Calculated properties

Q: What does anisotropic Eliashberg theory in r²SCAN give for monoclinic hafnium zirconium nitride HfZr$_{5}$N$_{4}$ (C2/m, monoclinic)?
A: The Tc within anisotropic Migdal-Eliashberg theory at the r2SCAN level is 3.6 K.

Task: estimate the a calculation of effective masses (r²SCAN on HSE06's structure, without spin-orbit coupling) result for Cd4SeS3 (R3m).
Answer: electron effective mass for density of states calculations 0.14 mₑ, m*$_{DOS}$,h 2.24 mₑ, mean hole effective mass m$_{h}$* 1.05 mₑ, smallest vertical gap to the next band up among states near the conduction band edge 1.41 eV, minimum directional electron effective mass 0.15 mₑ and electron effective mass in the heaviest direction 0.15 mₑ

Task: estimate the r2SCAN result for orthorhombic Ho$_{3}$Pd$_{3}$Ga$_{8}$ intermetallic (Immm, orthorhombic).
Answer: ΔE$_{f}$ -0.77 eV/atom

Q: What does G0W0@r²SCAN give for tetragonal Sr$_{2}$Ca$_{2}$Sb$_{2}$O (I4/mmm, tetragonal) (start: r²SCAN, carriers: holes)?
A: The G0W0 hole effective mass along the lightest direction is 0.28 mₑ, the maximum directional hole effective mass (G₀W₀) is 2.07 mₑ, the assured DOS mass m$_{d}$* for holes from G₀W₀ is 0.51 mₑ, the G0W0 Fermi surface complexity factor for holes is 1.5 and the assured N$_{v}$*K* for holes from single-shot GW is 1.5.

Task: estimate the r2SCAN result for the (10$\bar{1}$) face of monoclinic yttrium zirconium nitride YZr$_{4}$N$_{6}$ (C2/m, monoclinic).
Answer: work function Φ 2.31 eV

Q: What does r2SCAN give for monoclinic zinc tin niobium oxide ZnSnNb$_{2}$O$_{8}$ (C2/c, monoclinic)?
A: The crystal density is 6.02 g/cm^3 and the cohesion energy is 5.81 eV/atom.

Q: What does r2SCAN give for trigonal Au$_{2}$Cd$_{3}$ intermetallic (P$\bar{3}$m1, trigonal)?
A: The crystal density is 11.45 g/cm^3, the energy relative to the most stable decomposition products is -8 meV per atom, the cohesion energy is 2.22 eV/atom and the Fermi-level density of states is 0.33 per eV per atom.

Task: estimate the r²SCAN+rVV10 result for the (102) face of tetragonal MgAl$_{2}$SiN$_{4}$ (I$\bar{4}$2m, tetragonal).
Answer: ionization energy 5.21 eV

Task: estimate the r²SCAN+rVV10 result for orthorhombic yttrium mercury telluride Y$_{4}$HgTe$_{3}$ (Cmmm, orthorhombic).
Answer: crystal density 6.74 g/cm^3, energy relative to the most stable decomposition products -10 meV per atom, cohesion energy 4.55 eV/atom and Fermi-level density of states 0.30 per eV per atom

Q: What does r2SCAN give for cubic Laves phase SrPd$_{2}$ (Fd$\bar{3}$m, cubic)?
A: The computed band gap E$_{g}$ is 0.00 eV.

Task: estimate the r2SCAN result for tetragonal Fe$_{4}$CoSiB$_{2}$ (I4/mcm, tetragonal).
Answer: crystal density 7.12 g/cm^3, energy relative to the most stable decomposition products 83 meV per atom, cohesion energy 5.27 eV/atom and Fermi-level density of states 0.72 per eV per atom

Q: What does r²SCAN+rVV10 give for the (100) face of tetragonal LaCuOS (P4/nmm, tetragonal)?
A: The surface energy is 1.04 J m-2.

Task: estimate the r²SCAN+U result for monoclinic mercury tungsten oxide Hg$_{2}$WO$_{4}$ (C2/c, monoclinic).
Answer: magnetic moment 0.00 μB/atom

Q: What does r2SCAN give for orthorhombic zirconium nickel phosphide Zr$_{2}$Ni$_{3}$P$_{3}$ (Pnma, orthorhombic)?
A: The magnetic moment is 0.00 μB/atom.

Q: What does r2SCAN give for orthorhombic ytterbium palladium germanide Yb$_{3}$Pd$_{4}$Ge$_{4}$ (Immm, orthorhombic)?
A: The V/N is 18.5 Å³ per atom.

Task: estimate the B3LYP result for trigonal barium magnesium oxide BaMgO$_{2}$ (P3$_{1}$21, trigonal).
Answer: computed band gap E$_{g}$ 5.08 eV

Q: What does r²SCAN+rVV10 give for orthorhombic Bi(SeO$_{3}$)Cl (P2$_{1}$2$_{1}$2$_{1}$, orthorhombic)?
A: The B$_{0}$ is 29 GPa.

Q: What does r²SCANh give for monoclinic silver bismuth oxide AgBi$_{3}$O$_{6}$ (P2/m, monoclinic)?
A: The magnetic moment is 0.00 μB/atom.

Q: What does HSE06 give for trigonal MgGeTeO$_{6}$ (P312, trigonal)?
A: The magnetic moment is 0.00 μB/atom.

Q: What does HSE06 give for tetragonal magnesium cadmium zinc oxide Mg$_{2}$CdZnO$_{4}$ (I$\bar{4}$2m, tetragonal)?
A: The magnetic moment is 0.00 μB/atom.

Task: estimate the r²SCAN+D4 result for the (0001) face of tetradymite-type Sb$_{2}$Te$_{2}$Se (R$\bar{3}$m, rhombohedral).
Answer: surface energy 0.13 J m-2

Task: estimate the r2SCAN result for the (010) face of monoclinic strontium scandium niobium oxide Sr$_{2}$ScNbO$_{6}$ (P2$_{1}$/c, monoclinic).
Answer: surface energy 1.32 J m-2

Task: estimate the r2SCAN result for TiSn2O6 (P42/mnm).
Answer: B$_{0}$ 217 GPa

Q: What does phonons alone in PBEsol, at 300 K give for tetragonal barium magnesium silicide BaMg$_{2}$Si$_{2}$ (I4/mmm, tetragonal)?
A: The electron mean free path at room temperature is 9.6 nm.